Calculated properties

[PBEsol on r2SCAN geometries] tetragonal iridium(IV) oxide (P42/mnm, tetragonal), substitutional Ca on the Ir site, rich limits set by the pure elements or spontaneous vacancies, ignoring other compounds (remark: not checked against measurements): dissolution energy of Ca from bulk Ca (Ir-rich) = -3.35 eV, dissolution energy of Ca from bulk Ca (O-rich) = -6.01 eV
[r2SCAN with a full core hole] a-InGaZnO (In:Ga:Zn = 10:1:1), O atom (neighbours Ga at 1.82 Å (which has 4 O), In at 2.08 Å (4 O), In at 2.17 Å (5 O); 2.42 Å from the defect) at an O vacancy (charge +2; the missing O was bonded to 3 In and 1 Ga; nearest metals Ga at 2.2 Å, In at 2.3 Å, In at 2.8 Å and Ga at 3.9 Å) (remark: such values missed their lab check; a learned potential made the glass; includes a lasting rearrangement of the glass): oxygen K-edge absorption threshold shift ΔE relative to the same atom in the absence of the defect = -0.14 eV, O K-edge absorption centroid shift relative to the same atom without the defect = -0.24 eV
[optB88-vdW//rev-vdW-DF2] Hdmap adsorbed on Al/Cu-terminated θ-CuAl2(101), Hdmap: 1-dimethylamino-2-propanol (remark: the same calculation in rev-vdW-DF2 missed its lab check on binding energies): adsorption free energy in the harmonic approximation at 200 °C and 10 Pa = -0.10 eV, adsorption free energy in the harmonic approximation at 300 °C and 10 Pa = 0.19 eV, adsorption free energy in the harmonic approximation at 400 °C and 10 Pa = 0.47 eV
[r2SCAN+rVV10//rev-vdW-DF2] reaction SiH2I2* → SiH2I* + I* on Si-terminated IrSi(011) (axes b < a < c) precovered with 2.5 CH2CHCH2 per nm², 1.57 nm² cell (remark: not checked against measurements; it may split as it lands): ΔE of reaction with adsorbates at infinite separation = -2.39 eV
[TASK] O_i in the interfacial region of HfO2 on Ge(001), 0.5 Å into the Ge from interface 1, the upper (001) face of Ge against HfO2, bonded to 2 Ge at charge +2, bonded to 1 Ge + 1 Hf at charge -2 (remark: one site in one model; a metastable level in HSE06; includes a wider rearrangement of the stack; not converged with the cell's size; the same calculation in HSE06 missed its lab check): thermodynamic charge-state transition energy (+2/+1) from the top of the germanium valence band = 0.46 eV
[GGA-PBEsol] a single B adatom on Pd(111) (remark: not checked against measurements): energy change on adsorbing an isolated atom on the surface (negative if bound) = -6.991 eV
[RPBE//rev-vdW-DF2] adsorbed RhCp on the Rh(100) surface, 1.16 nm² cell (remark: not checked against measurements): mean formation energy per adsorbate at 0.9 per nm², against Rh(s), CH4(g) and H2(g) = 6.31 eV, mean formation energy per adsorbate at 1.7 per nm², against Rh(s), CH4(g) and H2(g) = 5.72 eV, mean formation energy per adsorbate at 2.6 per nm², against Rh(s), CH4(g) and H2(g) = 6.19 eV, mean formation energy per adsorbate at 3.4 per nm², against Rh(s), CH4(g) and H2(g) = 6.22 eV
[r2SCAN on r2SCAN+rVV10 geometries] hydroxylated cubic bixbyite Y2O3(111) (3.1 bridging OH/nm²), O atom (in CHO2; bonded to C, and to 2 Y of the surface) of reacted HCOOH (split into CHO2 (on Y) and H (on O)), coverage 0.52 per nm² (remark: other products may be lower): atoms-in-molecules (AIM) charge on O in the ground state = -1.32 e, final-state partial charge on O from Bader analysis, including the charge of the core hole = -0.75 e, adsorbate's uptake of Bader electrons in response to core ionisation (overstates the charge transfer) = 0.15